First-principles data

TbB4 (terbium tetraboride) (P4/mbm) by RPBE -> E_form -0.6 eV atom⁻¹
skutterudite EuRu4Sb12 by PBE0 -> E_form -0.5 eV atom⁻¹
UB4 (uranium tetraboride) (P4/mbm) by DFT-HSE06 -> local spin moment on U 1.95 μ_B
fcc palladium hydride by rVV10 -> E_form 0.0 eV atom⁻¹